The P_Sb defect in stibnite (Sb2S3) (4c Wyckoff site, 6 S neighbors, mean distance 2.84 Å) was studied in DD-RSH-CAM, where its minimum P–S interatomic distance in charge state +2 equals 1.98 Å, its displacement of P from the lattice site in charge state +2 equals 1.76 Å, its minimum P–S interatomic distance in charge state 0 equals 2.15 Å, its displacement of P from the lattice site in charge state 0 equals 0.38 Å, its minimum P–S interatomic distance in charge state -2 equals 2.13 Å and its displacement of P from the lattice site in charge state -2 equals 1.27 Å.